DFT results

c-BN, Cr on the B site, charge state 0, total spin 3/2, approximate point group C2v
functional: r²SCAN on HSE06 geometries
net unpaired spin on all boron atoms combined: 0.21 electrons
net unpaired spin on all chromium atoms combined: 2.57 electrons
net unpaired spin on all nitrogen atoms combined: 0.22 electrons